First-principles data

NdS3 (Cmcm, orthorhombic); BEEF-vdW; density of states N(E) averaged over approximately EF ± 0.2 eV: 0.283 states/eV per atom; electron spin polarization in an energy window around EF: 34.30 %; maximum spin magnetic moment on a single atom: 2.904 μ_B
Fe2CoNi5 (Pmmm, orthorhombic); GGA-PBEsol; average volume per atom: 10.6 Å^3/atom